First-principles data

Within DFT-HSE06, interstitial Cl in amorphous InGaZnO4 (cooled at 3 K/ps) (at a site where it rests at charge -1 as a chloride ion, with Cl bonded to Ga at 2.56 Å, Zn at 2.78 Å, Zn at 2.79 Å, Fermi level at the conduction band minimum, against ½Cl2) (remark: a learned potential made the glass; not checked against measurements; one site in one model) is found to have an E_f (q = -1) of -0.63 eV.
Within DFT-r2SCAN, an extra Ru atom in amorphous La2O3 (charge +4, mean over cells' lowest sites) (remark: this method missed its lab check; a learned potential made the glass) is found to have a distance between Ru and the closest atom of 1.92 Å.
the gas-phase dissociation SnMe3(NHtBu)⁺ → SnMe2(NHtBu)⁺ + CH3 was studied in ωB97M-V//ωB97X-D3(BJ) (remark: not checked against measurements), where its energy change on dissociation at 0 K equals 1.50 eV.
Mo substituting for Si at the Σ11 (113)[1-10] symmetric tilt grain boundary in fluorite CoSi2 (one solute atom per 0.94 nm²) was studied in DFT-r2SCAN (remark: not checked against measurements; the host has moments that may be an artifact; the fracture surfaces are metastable), where its solute-induced change in the work of separation per solute atom in the Rice-Wang model, lowest-energy site on either fracture surface (negative = embrittling) equals -0.49 eV, its work of separation with solute minus that without, per area (solute at the most stable site of either fracture surface) equals -0.08 J/m2 and its solute segregation energy to the free surface of CoSi2, substitutional bulk reference, most favourable site on either fracture surface (negative favours segregation) equals -0.76 eV.
t-phase Hf0.5Zr0.5O2 (P42/nmc) with 12.5% Ga (cation-site basis) and 3.12% compensating O vacancies (O-site basis) (epitaxial constraint: polar phase (111), biaxial strain +2%, orientation of lowest energy for this phase, 1 SQS, Hf14Zr14Ga4O62) was studied in r2SCAN+rVV10 (remark: this method missed its lab check; the tetragonal cell is distorted, and is tetragonal only on average), where its mean strain-clamped static permittivity, electronic plus ionic equals 30.7, its strain-clamped static relative permittivity normal to the film, c axis at about 55° to the normal equals 30.9, its smallest principal component of the clamped static dielectric tensor equals 20.2, its intermediate principal static κ at fixed strain equals 32.2 and its highest principal component of the static clamped-strain permittivity equals 39.7.
Within rev-vdW-DF2 on r2SCAN+rVV10 geometries, the reaction Si-O + HF → Si-F + H-O of one molecule with one Si-O bond in glassy Zn2SiO4 (one representative site: d(Si–O) = 1.63 Å, attacked Si neighbors 4 O, leaving O neighbors 1 Si + 2 Zn, ∠Si–O–X = 122°, 129° from this bond) (remark: barely checked against measurements; a learned potential made the glass; other bonds change too; probably about 0.2 eV too low, to judge by coupled cluster on molecules; the search is unsure in glasses with a metal; a higher saddle may lie on the way) is found to have an ETS (vs. free gas + empty glass) of 1.50 eV.
One Xe atom in hydrogenated amorphous silicon carbon nitride (SiCN:H) with 39 at.% H (model composition Si36N22C28H54) (at rest in the deepest energy well of a single cell, centered 2.79 Å from the closest atom of the undisturbed matrix, with a closest contact of 2.84 Å between Xe and H) was studied in r2SCAN+rVV10 (remark: the glass is a bond-switching model), where its highest harmonic vibrational wavenumber of the guest in the rigid glass equals 60 cm^-1, its 2nd highest harmonic eigenfrequency of the guest with the glass immobilised equals 20 cm^-1 and its 3rd highest harmonic vibrational wavenumber of the guest in the rigid glass equals 10 cm^-1.
Within transition-state theory on ωB97M-V//r2SCAN+rVV10, tricarbonyl(cycloheptatriene)molybdenum adsorbed on a full inhibitor layer of (dimethylamino)trimethylsilane (bound by SiMe3(NMe2) + H* → SiC3H9* + C2H7N; 2.8 per nm²) on amorphous SiO2 surface with an OH density of 4.1 nm⁻² (1.45 nm² surface unit cell, gas-phase pressure of 10 Pa) (remark: not checked against measurements; one patch of a glass that a learned potential made; the slab has a lower form; with estimated vibrations) is found to have a log10 of the equilibrium site occupancy (fraction of sites) by the intact molecule at 250 °C, neglecting reactions of -8.2.
A Ga_Co center in ε-cobalt monosilicide was studied in DFT-r2SCAN (remark: not checked against measurements), where its lowest principal elastic dipole moment (positive sign: defect expands the lattice) equals 10.0 eV, its intermediate eigenvalue of the elastic dipole tensor (positive for lattice expansion) equals 10.0 eV and its elastic dipole tensor, max. principal value (> 0 for expansion) equals 13.9 eV.
Within r2SCAN ΔSCF on HSE06 geometries, the mean line of the regular Ge atoms inside the Si0.75Ge0.25 in a stack of nitrided SiO2 on Si0.75Ge0.25(110) strained to Si (remark: one small model of the interface) is found to have an EB(Ge 2p, solid, from Si0.75Ge0.25 VBM) − EB(Ge 2p, GeH4 gas, from E_vac) of -7.82 eV.
O_i in a-In-Zn-O (In:Zn = 1:3) (at a site where it rests at charge 0 as a peroxide ion, with O bonded to Zn at 2.07 Å, In at 2.28 Å, In at 2.41 Å, and O bonded to Zn at 2.05 Å, Zn at 2.10 Å, In at 2.22 Å) was studied in HSE06 (relaxed in HSE06) (remark: a learned potential made the glass; not checked against measurements, and a related check on crystals missed; one site in one model), where its (2-/-) level's depth below the conduction band minimum equals 0.80 eV and its (2-/-) level relative to the valence band maximum equals 1.22 eV.
a Si vacancy near the interface of SiO2 on 4H-SiC(11-20) (3.8 Å into the 4H-SiC from interface 2, at a site bonded to 4 C, Fermi level at the VBM of 4H-SiC, against Si) was studied in DFT-r2SCAN (remark: one site in one model; the defect moves or rebonds away from this site; not checked against measurements), where its E_f (q = +2) equals 4.83 eV, its E_f (q = +1) equals 5.71 eV and its E_f (q = 0) equals 7.35 eV.
Within DFT-r2SCAN, an O atom (bonded to 2 In and 1 Ga; 2.56 Å from the defect) at an O vacancy holding one H (charge +1; as H on metal; the missing O was bonded to 1 In and 2 Ga; nearest metals Ga at 2.0 Å, In at 2.0 Å, Ga at 2.4 Å, Ga at 3.5 Å and Zn at 3.5 Å) in non-crystalline In–Ga–Zn oxide with [In]:[Ga]:[Zn] = 2:3:1 (remark: not checked against measurements; a learned potential made the glass; without the cell's charged background, about 0.2 eV higher per unit of positive charge; with the core hole its sign may differ) is found to have an O 1s binding energy shift in the initial-state approximation, relative to the O mean in the pristine film of -0.47 eV and a change in the atom's initial-state O 1s binding energy on introducing the defect of 0.20 eV.
A Zn atom (neighbours O at 1.95, 1.96 and 2.03 Å; H at 1.70 Å; nearest metal Zn at 2.68 Å; 1.7 Å from the defect) at interstitial H (charge -1; as H on metal; nearest metals Zn at 1.7 Å, In at 1.9 Å, Zn at 2.5 Å, In at 2.9 Å and Zn at 3.2 Å) in non-crystalline In–Ga–Zn oxide with [In]:[Ga]:[Zn] = 1:1:4 was studied in HSE06 on r2SCAN geometries (remark: such values missed their lab check; a learned potential made the glass; usually not the lowest form at this charge), where its electric quadrupole interaction constant C_Q(⁶⁷Zn) equals 36.7 MHz and its electric-field-gradient (EFG) asymmetry η equals 0.30.
SiCl4(ads) on clean Mo(110) (adsorbed without dissociation, 0.89/nm²) was studied in r2SCAN+rVV10 (remark: this method missed its lab check; at best metastable, as a reacted form is lower in r2SCAN+rVV10), where its ΔE_ads (negative means binding) equals -0.77 eV.
Within B2GP-PLYP-D3(BJ)//ωB97X-D3(BJ), gaseous TiEtCl (name: chloro(ethyl)titanium) (remark: not checked against measurements) is found to have an adiabatic ionization energy of 6.80 eV.
the second transition state in the aqueous cleavage of the Si-N bond of Si(NH2)3-NHSiH3 (a cluster model of silicon nitride) by acetic acid (3 further explicit waters, etchant at 1 mol/L, associative path; at this point: 2 H transfers) was studied in ωB97M-V/SMD//B3LYP-D4, where its Si–N(leaving group) Wiberg bond index equals 0.66, its IAO charge on the central Si atom equals 1.72 e and its partial charge on the leaving nitrogen from intrinsic atomic orbital analysis equals -1.19 e.
the gas-phase reaction [Bi(OEt)3]2 → 2 Bi(OEt)3 was studied in a collision-limit estimate on PBE0-D3(BJ) (remark: not checked against measurements; at the collision or kT/h limit), where its upper bound on log10(k∞/s⁻¹) at 300 °C equals 13.1.
Within r2SCAN+rVV10, a free-standing (201) slab of antipolar orthorhombic (Pbca) ZrO2 with 3 cation layers (Miller indices referred to a 10.1 × 5.3 × 5.1 Å cell, clean surface) (remark: not checked against measurements; the film left that phase as it relaxed, and what it became depends on the search) is found to have a half the slab's total excess 2D stress along the 5.26 Å lattice vector (tensile positive) of -1.15 N/m, an excess stress per surface transverse to the 5.26 Å cell edge (positive values tensile) of 5.93 N/m and an unsigned excess shear stress τ per film face along the cell's 5.26 Å side of 0.50 N/m.
An O atom (bonded to 3 Ga at 1.85 to 2.03 Å) in amorphous In-Ga-Zn oxide (In:Ga:Zn = 1:2:1) (defect-free, quenched sample 1) was studied in LAK on r2SCAN geometries (remark: such values missed their lab check; a learned potential made the glass), where its ¹⁷O NMR quadrupolar coupling parameter C_Q equals 4.74 MHz.
An H atom (neighbours Zn at 1.65 Å (which has 3 O), Zn at 1.68 Å (3 O); nearest O at 2.71 and 2.74 Å) at an O vacancy holding two H (charge +1; as two H on metals; the missing O was bonded to 4 Zn; nearest metals Zn at 1.8 Å, Zn at 1.9 Å, Zn at 2.3 Å, Zn at 2.4 Å and Zn at 3.1 Å) in a-InZnO (In:Zn = 1:5) was studied in HSE06 on r2SCAN geometries (remark: a learned potential made the glass; the structure isn't a minimum in HSE06; this form is never the stable one in HSE06), where its isotropic ¹H HFCC equals 3.4 MHz, its smallest-magnitude eigenvalue of the ¹H hyperfine matrix equals 1.3 MHz, its intermediate-magnitude principal value of the ¹H hyperfine tensor equals 2.6 MHz and its ¹H hyperfine interaction along the principal axis of strongest coupling equals 6.2 MHz.
Within RPBE on r2SCAN+rVV10 geometries, Pt single atom + 21.8° 5/7 tilt GB (B-B bonds) in free-standing h-BN monolayer (remark: not checked against measurements) is found to have a crossing barrier from the upper face to the lower face, with the landed adatom as initial state of 3.29 eV and an Eb(bottom→top) through the sheet, referenced to the landing site of 3.33 eV.
the reaction CO2* → CO* + O* on Rh(111) precovered with 9.9 CO per nm² (surface cell area 1.01 nm²) was studied in optB88-vdW//rev-vdW-DF2 (remark: the same calculation in rev-vdW-DF2 missed its lab check on clean surfaces' barriers; the barrier may be too high, as the path starts above the reactants' lowest state), where its ETS − EIS, with the adsorbed reactant as initial state equals 1.41 eV, its reverse reaction barrier with respect to separately adsorbed products equals 1.11 eV, its transition-state level on the energy profile, with the gas-phase reactant as zero equals 1.06 eV and its ΔETS relative to the clean surface (gas-phase reference for both) equals 0.76 eV.
The reaction Cl* + aniline → NHPh* + HCl on Si(100)-(2×1), with one Cl on each dimer atom (1.18 nm² cell, gas at 10 Pa) was studied in transition-state theory on r2SCAN+rVV10 (remark: this method missed its lab check on sticking probabilities; the saddle may be that of another motion), where its Arrhenius activation energy of the reaction from the adsorbed state at 250 °C equals 0.76 eV, its lg(A/s⁻¹) for the forward reaction of the adsorbed reactant, T = 250 °C equals 11.0, its log10 of the rate constant from the adsorbed state in s⁻¹ at 250 °C equals 3.7, its log10 of the reverse rate constant in s⁻¹ at 250 °C equals 6.8 and its log10 of the probability of reaction per gas-surface collision at 250 °C equals -9.9.
Within RPBE ΔSCF on r2SCAN+rVV10 geometries, a surface Si atom (bonded to Si and 2 Ti, and to F and Mo of the adsorbate; 0.6 Å above the adsorbate-free surface's top heavy atom) beside intact adsorbed MoF6 on bare, unpassivated (001) surface of the C54 polymorph of TiSi2 (coverage 0.64 × 10¹⁴ cm⁻²) (remark: its lab check passed, but had no case like this; the thin slab distorts; the surface is metastable, as it has a lower form; partly dissociated, with a bond stretched by over 18%; at best metastable, as a reacted form is lower; a bond of the surface opens) is found to have a Si 2p3/2 binding energy (referenced to the Fermi level, calibrated to one measured line) of 99.92 eV and a Si 2p3/2 relative binding energy (substrate line set to zero) of 0.84 eV.
Within r2SCAN+rVV10 with PBEsol's Born charges and ε∞, perovskite SrTiO3 ((111) film at +2% biaxial strain, space group Cc, pseudocubic axes a ≤ b ≤ c, single domain at 0 K and fixed strain) (remark: this method missed its lab check; functionals disagree over twofold along one direction; functionals give different space groups; the cell is polar, so this may be a frozen ferroelectric's response; omits the quantum motion that keeps real SrTiO3 non-polar) is found to have a lowest eigenvalue of ε(0) of 67.7, a middle eigenvalue of ε_static of 99.6 and a maximum static dielectric eigenvalue ε_max of 241.
Within CCSD(T)//ωB97X-D3(BJ), the removal of one oxygen atom from an isolated SnOI2 molecule to leave SnI2 (remark: not checked against measurements) is found to have an energy required to break the bond at T = 0 K of 2.68 eV.
Within r2SCAN-D4/SMD//B3LYP-D4, neutral Ge–O bond hydrolysis in GeCl2(OH)–OGeH3 (GeO2 cluster model) in water (model with 3 extra explicit waters, reacting associatively in pure water) (remark: this method missed its lab check) is found to have a G_rel of the 4th TS (Ge–O bond-breaking step, 25 °C, separated reactants as reference) of 27.3 kJ mol⁻¹ and a Gibbs energy ΔG of the post-reactive complex relative to the reactants at infinite separation (25 °C) of 10.1 kJ mol⁻¹.
The reaction 1/2 Cl2(g) → Cl(surface) on clean Pt(110) surface after uptake of 6.9 Cl atoms/nm² (0.87 nm² surface cell) was studied in r2SCAN+rVV10 (remark: this method missed its lab check; its electronic state is in doubt; r2SCAN+rVV10's magnetism here may be an artefact), where its mean ΔE_rxn from zero up to this coverage equals -1.93 eV and its interval-averaged reaction energy (coverage from 4.6/nm² to the current coverage) equals -1.43 eV.
a short-circuited Ru(0001)/Hf0.5Zr0.5O2(111)/Ru(0001) capacitor with a polar Pca2_1 film (8 cation monolayers, chemically ordered, hcp Ru epitaxially strained to the ferroelectric, atomically sharp interfaces, monodomain, P referenced to the Fm-3m fluorite phase) was studied in LDA on r2SCAN+rVV10 geometries (remark: not checked against measurements), where its out-of-plane electric field in the film (negative when opposite to the polarization) equals 1.0 MV/cm.
Within ωB97M-V//ωB97X-D3(BJ), the gas-phase ion-pair formation e⁻ + CuH(vtms) → CuH⁻ + SiMe3(vinyl)⁺ + e⁻ (vtms: vinyltrimethylsilane) (remark: not checked against measurements) is found to have a thermodynamic threshold (T = 0 K) of 9.94 eV.
the gas-phase dissociative ionization e⁻ + InCl2(NiPr2) → InCl2⁺ + NiPr2 + 2 e⁻ was studied in r2SCAN-D4//ωB97X-D3(BJ) (remark: not checked against measurements), where its thermodynamic threshold (T = 0 K) equals 10.38 eV.